## θ-Al<sub>2</sub>O<sub>3</sub> (space group C2/m), (100) face, d<sub>slab</sub> = 17.4 Å
PBEsol results
E<sub>vac</sub> − E<sub>CBM</sub>: 2.7 eV
expt.: Al2O3 (phase not stated): electron affinity 1.92 eV